When an unsupported 4-cation-layer slab model of the rutile (P42/mnm) TiO2 (110) surface (2×1 cell, with 1 × (O replaced by 2 F) on each face per 38 Å² cell) is calculated with LDA on r2SCAN+rVV10 geometries (remark: not checked against measurements; these methods wrongly put other TiO2 phases below rutile), the energy relative to the bulk rutile (P42/mnm) phase and free HF and H2O at 0 K is 30.8 meV per cation.